compound  symmetry  system  functional  DOS near EF (about ±0.2 eV) [states/eV per atom]  E(ε) − E(0) [meV per atom]  uniaxial tensile stress (negative in compression) [GPa]
NiPt₂CoGe₄  Pm  uniaxial [100] strain of -1.6%  vdW-DF-C09  0.386  1.483  -2.007